Simulation summary

hydroxylated (-111) surface of monoclinic HfO2, bearing 2.3 terminal and 2.3 bridging OH groups per square nanometre, reaction O-Ta(NtBu)(NEt2)2* + H2O → O-Ta(NtBu)(NEt2)(OH)* + HNEt2 (co-reactant's ligand exchange; following O-H* + Ta(NtBu)(NEt2)3 → O-Ta(NtBu)(NEt2)2* + HNEt2; the grafted Ta is bonded to two O of the surface), 1.31 nm² supercell
functional: r²SCAN+rVV10
H-N distance at the transition state (a bond that the reaction forms): 1.35 Å
Ta-O distance at the transition state (a bond that the reaction forms): 3.34 Å
O-H distance at the transition state (a bond that the reaction breaks): 1.14 Å
Hf-N distance at the transition state (a bond that the reaction breaks): 4.13 Å
Ta-N distance at the transition state (a bond that the reaction breaks): 2.13 Å
lower bound on the transition state's imaginary frequency: 232 cm-1

HfZrO4 (Pc), La on Zr's site, polar orthorhombic phase, Hf and Zr in alternate (001) planes, charge +1, spin 1, about C1 symmetry, nucleus: Zr with 7 O at 2.02 to 2.28 Å, 7.23 Å from the atom with the most spin
functional: PBEsol on HSE06 geometries
remark: a lower, rearranged state exists; the defect's images may have set the spin's place; the isotropic part is numerically unsure by about 3 MHz; the isotropic part lacks core polarization
isotropic ⁹¹Zr hyperfine coupling a: 5.68 MHz

clean AlN(10-10), ordered monolayer of the carboxylic acid C3H6O2 (R-COOH → RCOO* + H*, R = ethyl, H* on a surface anion)
functional: BEEF-vdW on rev-vdW-DF2 geometries
remark: not checked against measurements; a small difference, which magnifies errors
reaction energy per added molecule (on going from 2.59 to 3.24 per nm², negative if favourable): -4.4 eV
reaction energy per added molecule (on going from 3.24 to 4.32 per nm², negative if favourable): -2.5 eV

theta-alumina (C2/m, no. 12), nitrogen–vacancy defect pair (NO–VAl), charge -1, spin 1/2, on the Al site with 4 O at a mean 1.77 Å and the O site with 3 Al at a mean 1.79 Å, about C1 symmetry, nucleus: Al with 5 O at 1.79 to 2.06 Å, part of the defect, 4.82 Å from the atom with the most spin
functional: DD-PBE0 on HSE06 geometries
remark: this charge is never the stable one; the isotropic part lacks core polarization
isotropic ²⁷Al hyperfine coupling a: 0.05 MHz
axial ²⁷Al hyperfine coupling b (A∥ = a + 2b): 0.15 MHz

cleavage of the Si–O bond by HF in water for the Si(OH)2F-OSi(OH)3 cluster model of SiO2, with 4 extra explicit water molecules and 1 M etchant, via an associative route
functional: ωB97M-V/SMD//B3LYP-D4
remark: this method missed its lab check
Gibbs energy of the product complex relative to the separated reactants (25 °C): 10.2 kJ/mol

a-In2O3, In atom (neighbours O at 2.10, 2.10, 2.31, 2.32 and 2.48 Å; H at 1.85 Å; nearest metal In at 3.25 Å; 1.85 Å from the defect) at an O vacancy holding one H (charge +1; as H on metal; the missing O was bonded to 4 In; nearest metals In at 2.3 Å, In at 2.4 Å, In at 2.5 Å, In at 2.5 Å and In at 3.0 Å)
functional: r²SCAN ΔSCF
remark: not checked against measurements; a learned potential made the glass; without the cell's charged background, about 0.2 eV higher per unit of positive charge
core-level In 3d binding-energy shift (relative to its element's mean in the defect-free film): 0.08 eV

HCO(ads) → CO(ads) + H(ads) on clean Si-terminated ZrSi2(021), axes c < a < b
functional: rev-vdW-DF2
remark: this method missed its lab check
activation barrier from the adsorbed reactant: 0.94 eV

CH3Cl at Al-terminated ZrAl3(110) (D0₂₃ phase)
functional: rev-vdW-DF2
remark: this method missed its lab check
adsorption energy (negative if bound): -0.37 eV
formation energy (against CH4(g), HCl(g) and H2(g)): 0.47 eV

β-silicon carbide, scandium replacing silicon (ScSi), total magnetization (μB): 0 for q = +1, 1 for q = 0
functional: DD-r²SCAN
remark: the spin is unsure; may be a broken-symmetry spin state; other motions may carry the capture; from an extrapolated curve; such barriers missed their lab check, and real ones can be far lower
Marcus capture barrier (electron capture at charge +1): 2.10 eV

reactant complex (RC) for the abstraction Ga(C2H5)3(g) + O(g) → Ga(CH3CH)(C2H5)2(g) + OH(g), spin triplet
functional: ωB97M-V//ωB97X-D3(BJ)
remark: not checked against measurements
enthalpy at 298 K relative to the separated reactants: -145.9 kJ/mol

an N vacancy near the interface of Si3N4 on GaN(1-100), 6.3 Å into the GaN from interface 2, at a site bonded to 4 Ga
functional: r2SCAN meta-GGA
remark: one site in one model; one charge is only metastable; the same calculation in HSE06 missed its lab check
transition level above valence band of GaN (0/-1): 2.53 eV

an O vacancy with added H near the interface of SiO2 on Si(001), 1.1 Å into the amorphous SiO2 from interface 1
functional: HISS
remark: one site in one model; one charge is only metastable; the same calculation in HSE06 missed its lab check
transition level above valence band of Si (+1/0): 1.55 eV
transition level above valence band of Si (+1/-1): 1.64 eV
transition level above valence band of Si (0/-1): 1.73 eV

gaseous Ni(CO)2(PMe3), name: dicarbonyl(trimethylphosphine)nickel
functional: G0W0@ωB97X-D3(BJ)//ωB97X-D3(BJ)
remark: not checked against measurements
binding energy of occupied level 19 (counted from the highest, with levels of like energy grouped): 18.4 eV
binding energy of occupied level 20 (counted from the highest, with levels of like energy grouped): 22.8 eV
binding energy of occupied level 21 (counted from the highest, with levels of like energy grouped): 24.6 eV
binding energy of occupied level 22 (counted from the highest, with levels of like energy grouped): 34.0 eV

perovskite SrTiO3 with 1 In_Ti and 1 Nb_Ti substitutions in 8 formula units, lowest-energy configuration found, zero stress, space group P1, pseudocubic axes with a ≤ b ≤ c
functional: DFT-LDA
remark: not checked against measurements
lattice constant a: 3.891 Å
lattice constant b: 3.899 Å
lattice constant c: 3.899 Å
volume per formula unit: 59.14 Å³
mean bond angle at the anions that join octahedra: 166.4 degrees
largest deviation of a cell angle from 90°: 0.3 degrees

zircon-type hafnium silicate, vanadium replacing hafnium, total magnetization (μB): 1 for q = 0, 2 for q = -1
functional: DD-r²SCAN
transition level above valence band (0/-1): 2.79 eV
transition level below conduction band (0/-1): 5.79 eV

fluorinated β-Ga2O3(010) with 2.9 terminal F and 8.7 μ-F per nm², etch step *GaF3 + HCl(g) → *GaF3-Cl + H (on 1 O), where Cl is shared with Ga (HCl splitting its H-Cl bond), cell area 1.37 nm²
functional: HSE06-D3(BJ)//r²SCAN+rVV10
remark: not checked against measurements; the surface is metastable, as it has a lower form
activation barrier (from the adsorbed state): 1.50 eV
transition-state energy (relative to the separated reactants): 0.88 eV